Rh₂SbTe₆ (R3̄), non-spin-polarized
functional: r2SCAN+rVV10
density: 7.69 g/cm³
cohesive energy: 3.62 eV/atom
states at Fermi level: 0.28 per eV per atom